With r2SCAN-D4//ωB97X-D3(BJ), we obtain for ion-pair production in the gas phase (e + Ta(SiH3)Cl4 → Ta(SiH3)Cl3⁺ + Cl⁻ + e) (remark: not checked against measurements) a 0 K thermochemical threshold energy of 7.46 eV.

Calculations on the gas-phase dissociative ionization e⁻ + SiCpCl3 → SiCl3 + Cp⁺ + 2 e⁻ with r2SCAN-D4//ωB97X-D3(BJ) (remark: not checked against measurements) yield a 0 K thermochemical threshold energy of 11.09 eV.

With B2GP-PLYP-D3(BJ)//ωB97X-D3(BJ), we obtain for the gas-phase dissociative ionization e⁻ + Co(CO)(NO)(SMe2) → Co(NO)(SMe2)⁺ + CO + 2 e⁻ (remark: not checked against measurements; a ground state's spin is unsure) a 0 K thermochemical threshold energy of 8.25 eV.

Calculations on the gas-phase ion-pair formation e⁻ + WH3 → WH2⁺ (rearranged) + H⁻ + e⁻ with B2GP-PLYP-D3(BJ)//ωB97X-D3(BJ) (remark: not checked against measurements) yield a 0 K thermochemical threshold energy of 10.62 eV.

Calculations on the gas-phase DEA reaction SiOClBr + e⁻ → SiClBr⁻ + O with r2SCAN-D4//ωB97X-D3(BJ) (remark: not checked against measurements) yield a 0 K thermochemical threshold energy of 4.14 eV.

With B2GP-PLYP-D3(BJ)//ωB97X-D3(BJ), we obtain for the gas-phase dissociative ionization e⁻ + LiMe → Li + CH3⁺ + 2 e⁻ (remark: not checked against measurements) a 0 K thermochemical threshold energy of 11.69 eV.

Calculations on the gas-phase dissociative electron attachment e⁻ + SiMe(OEt)3 → SiMe(OEt)2⁻ + OEt with B2GP-PLYP-D3(BJ)//ωB97X-D3(BJ) (remark: not checked against measurements; a structure keeps a stray imaginary mode) yield a 0 K thermochemical threshold energy of 4.16 eV.

Calculations on gas-phase negative ion formation via e⁻ + MoHCl → MoH + Cl⁻ with r2SCAN-D4//ωB97X-D3(BJ) (remark: not checked against measurements) yield a 0 K thermochemical threshold energy of 0.34 eV.

Calculations on COF2⁺ formation from gas-phase CHF2O (e⁻ + CHF2O → COF2⁺ + H + 2e⁻) (parent molecule: difluoromethoxy radical) with r2SCAN-D4//ωB97X-D3(BJ) (remark: not checked against measurements) yield a 0 K thermochemical threshold energy of 12.92 eV.

With CCSD(T)//ωB97X-D3(BJ), we obtain for the gas-phase dissociative electron attachment e⁻ + SeMe2 → SeMe + CH3⁻ (remark: not checked against measurements) a 0 K thermochemical threshold energy of 2.56 eV.

With PBE0-D3(BJ)//ωB97X-D3(BJ), we obtain for the gas-phase ion-pair formation e⁻ + SiH3CH2SiH2Me → SiH2Me⁻ + CH2SiH3⁺ (rearranged) + e⁻ (parent molecule: 1,3-disilabutane) (remark: not checked against measurements) a 0 K thermochemical threshold energy of 9.63 eV.

With r2SCAN-D4//ωB97X-D3(BJ), we obtain for the gas-phase ion-pair formation e⁻ + RhF2(NH2) → RhF(NH2)⁺ + F⁻ + e⁻ (remark: not checked against measurements; a ground state's spin is unsure) a 0 K thermochemical threshold energy of 9.39 eV.

With PBE0-D3(BJ)//ωB97X-D3(BJ), we obtain for InF2⁺ formation from gas-phase InHF2 (e⁻ + InHF2 → InF2⁺ + H + 2e⁻) (remark: not checked against measurements) a 0 K thermochemical threshold energy of 11.81 eV.

Calculations on the gas-phase dissociative ionization e⁻ + CoCl2(OH) → CoCl2⁺ + OH + 2 e⁻ with B2GP-PLYP-D3(BJ)//ωB97X-D3(BJ) (remark: not checked against measurements) yield a 0 K thermochemical threshold energy of 12.37 eV.

Calculations on the gas-phase dissociative ionization e⁻ + NEtMe2 → (CH3)2NCHCH3 + H⁺ + 2 e⁻ (parent molecule: ethyldimethylamine) with CCSD(T)//ωB97X-D3(BJ) yield a 0 K thermochemical threshold energy of 17.50 eV.

Calculations on the gas-phase dissociative electron attachment e⁻ + Se(iPr) → Se + iPr⁻ with r2SCAN-D4//ωB97X-D3(BJ) (remark: not checked against measurements) yield a 0 K thermochemical threshold energy of 2.86 eV.

With r2SCAN-D4//ωB97X-D3(BJ), we obtain for the gas-phase dissociative electron attachment e⁻ + C6H5Br → C6H4Br⁻ (SMILES Brc1[c]cccc1) + H (parent molecule: bromobenzene) (remark: not checked against measurements) a 0 K thermochemical threshold energy of 2.98 eV.

Calculations on the gas-phase dissociative ionization e⁻ + InH3(CO) → InH3⁺ (as loosely held pieces) + CO + 2 e⁻ with PBE0-D3(BJ)//ωB97X-D3(BJ) (remark: not checked against measurements) yield a 0 K thermochemical threshold energy of 9.71 eV.

Calculations on the gas-phase ion-pair formation e⁻ + PdO(OH) → Pd(OH)⁺ + O⁻ + e⁻ with ωB97M-V//ωB97X-D3(BJ) (remark: not checked against measurements; unsure, as CCSD(T) disagrees) yield a 0 K thermochemical threshold energy of 9.98 eV.

With r2SCAN-D4//ωB97X-D3(BJ), we obtain for the gas-phase dissociative ionization e⁻ + Rh(C5Me5)(cod) → Rh(cod)⁺ + C5Me5 + 2 e⁻ (cod: 1,5-cyclooctadiene) (remark: not checked against measurements) a 0 K thermochemical threshold energy of 9.72 eV.

With r2SCAN-D4//ωB97X-D3(BJ), we obtain for the gas-phase ion-pair formation e⁻ + AlCl2(OtBu) → AlCl2⁻ + OtBu⁺ (rearranged) + e⁻ (remark: not checked against measurements) a 0 K thermochemical threshold energy of 8.51 eV.

Calculations on the gas-phase dissociative electron attachment e⁻ + TiCpF → TiCp + F⁻ with r2SCAN-D4//ωB97X-D3(BJ) (remark: not checked against measurements; a ground state's spin is unsure) yield a 0 K thermochemical threshold energy of 3.50 eV.

Calculations on the neutral Cl-loss channel leading to rearranged Al(OH2)⁻ in gas-phase DEA to AlCl(OH2) with PBE0-D3(BJ)//ωB97X-D3(BJ) (remark: not checked against measurements) yield a 0 K thermochemical threshold energy of 2.41 eV.

With B2GP-PLYP-D3(BJ)//ωB97X-D3(BJ), we obtain for the gas-phase dissociative ionization e⁻ + Te(NH2)(NEtMe) → Te(NH2) + NEtMe⁺ (rearranged) + 2 e⁻ (remark: not checked against measurements) a 0 K thermochemical threshold energy of 7.02 eV.